r2SCAN predicts that stillwellite-type LaSiBO5(10-10) surface (P31) has a surface energy of 1.09 J/m2.
r2SCAN predicts that the (102) surface of TmMg3Au2 (Pmc21) has a surface energy of 0.94 J/m2.